DFT results

compound & space group & theory & E_surf [J/m2] \\
\hline
Ba2Sr(AsO4)2(0001) & R-3m, #166 & r2SCAN meta-GGA & 0.52 \\